Calculated properties

HSE06 ΔSCF on r²SCAN+rVV10 geometries run on hydroxylated monoclinic HfO2(-111), with 2.3 terminal OH and 2.3 bridging OH per nm², Cl atom (bonded to Si, and to Hf of the surface; Cl-Si 2.14 Å, Cl-surface Hf 2.96 Å) of intact adsorbed SiMeCl3, coverage 0.76 per nm² (remark: not checked against measurements; at best metastable, as a reacted form is lower) finished: core-level Cl 2p3/2 binding-energy shift (relative to Cl bonded to Si in gaseous SiMeCl3) = -1.33 eV
r²SCAN ΔSCF on r²SCAN+rVV10 geometries run on bare rutile TiO2(110), Cl atom (in Cl3Si; bonded to Si, and to Ti of the surface; Cl-Si 2.11 Å, Cl-surface Ti 2.67 Å) of the adsorbed product of the step Si2Cl6 → SiCl3* + SiCl3* (SiCl3 = trichlorosilyl), coverage 0.87 per nm² (remark: not checked against measurements; the product may have lower forms) finished: Cl 2p3/2 binding energy shift relative to Cl bonded to Si in gas-phase Si2Cl6 = -0.83 eV, Cl 2p3/2 BE shift, initial-state part (reference: Cl bonded to Si in gas-phase Si2Cl6) = 0.50 eV, final-state relaxation contribution to the Cl 2p3/2 chemical shift from chlorine bonded to silicon in the free Si2Cl6 molecule = -1.33 eV